| Compound | Symmetry | Case | Functional | Atomic spin population (Voronoi partitioning) [electrons] |
|---|---|---|---|---|
| diamond cubic Si | Fd-3m | Sb on Si's site next to interstitial C, charge 0, spin 1/2, about Cs symmetry, nucleus: Si with 1 C at 1.77 Å, 2 Si at 2.31 Å and 1 Sb at 2.67 Å, 2.74 Å from the atom with the most spin | r2SCAN on HSE06 geometries | 0.017 |